{"formula": "NaMoTl2F6", "sg": "Fm-3m", "xc": "PBEsol+DMFT", "largest paramagnetic-state d-shell local moment at long times [μB]": 2.855, "maximum instantaneous local moment of a d shell [μB]": 2.954}
{"formula": "VS(11-20) surface", "sg": "P-6m2", "case": "10.9 Å film", "xc": "PBEsol+DMFT", "largest paramagnetic-state d-shell local moment at long times [μB]": 1.900, "maximum instantaneous local moment of a d shell [μB]": 2.510}
{"formula": "Mg2NiO3(11-20) surface", "sg": "P-3m1", "case": "7.5 Å film", "xc": "PBEsol+DMFT", "largest paramagnetic-state d-shell local moment at long times [μB]": 1.903, "maximum instantaneous local moment of a d shell [μB]": 1.930}
{"formula": "Mn2CoSn", "sg": "F-43m", "xc": "PBEsol+DMFT", "largest paramagnetic-state d-shell local moment at long times [μB]": 3.095, "maximum instantaneous local moment of a d shell [μB]": 3.346}